Calculated properties

hydroxylated monoclinic HfO2(-111), with 2.3 terminal OH and 2.3 bridging OH per nm², band of the bend of OH bonded to two Hf (the 3rd highest in wavenumber of 5 such; one mode per cell) at the reacting site after the step (O)2HfCl2* + H2O → (O)2HfCl(OH)* + HCl (earlier: HfCl4 binds at O-H and loses Cl as HCl, then the grafted group loses Cl as HCl to another O-H), 1.3 nm² cell / r2SCAN+rVV10 (remark: not checked against measurements; the product may have lower forms) / IR intensity per cell from the dynamic dipole normal to the surface: 0.3 km/mol
the gas-phase reaction AlH2(SiH3) → AlH + SiH4 / CCSD(T)//PBE0-D3(BJ) (remark: not checked against measurements) / reaction enthalpy change, ΔH$_{rxn}$ (298 K): 107.3 kJ/mol
an isolated pair of neutral Li and Ar atoms, lowest electronic state found, relative to the separate atoms / scalar-relativistic ωB97M-V (remark: not checked against measurements) / pair potential V(r) at r = 3.25 Å: 0.074 eV
loss of one Br atom from adsorbed SiBrI to the surface, forming SiI* and Br*, on Si-terminated TiSi$_2$ (C54) (111) / RPBE//rev-vdW-DF2 (remark: the saddle has no imaginary mode on a rigid slab) / activation energy from the adsorbed reactant: 0.64 eV
the reactant complex of the gas-phase ligand exchange CuI + SiH2Cl2 → CuCl + SiH2ClI, singlet / PW6B95-D3(BJ)//ωB97X-D3(BJ) (remark: not checked against measurements) / H(298 K) − ΣH(free reactants, 298 K): -73.1 kJ/mol
ferroelectric orthorhombic zirconium dioxide, interstitial Zn / r2SCAN with HSE06 band edges (remark: a lower state may be missing; the host's gap may be too narrow) / (2+/0) charge transition level above the VBM: 4.12 eV / (2+/0) charge transition level below the CBM: 1.38 eV
O-precovered Rh(111) (6.0 O per nm²) with adsorbed CCHCHCO, surface cell area 1.01 nm² / rev-vdW-DF2 (remark: the layer rearranges into a higher form than its reference, and a lower one may exist) / sum of net atomic Bader charges over the adsorbate: -0.38 e / work function change upon adsorption, ΔΦ: -0.82 eV / upper end of the adsorbate's harmonic vibrational spectrum: 3101 1/cm
vacancy-compensated La-doped Hf$_{0.5}$Zr$_{0.5}$O$_2$ (monoclinic, P21/c) with 6.25% La on cation sites and 1.56% vacancies on O sites, epitaxial constraint: polar phase (001), biaxial strain +3%, orientation of lowest energy for this phase, 1 SQS, Hf$_{15}$Zr$_{15}$La$_2$O$_{63}$ / r2SCAN+rVV10 / mean q$_B$(La): 2.14 e / mean q$_B$(Hf): 2.72 e / mean q$_B$(Zr): 2.68 e / mean q$_B$(O): -1.35 e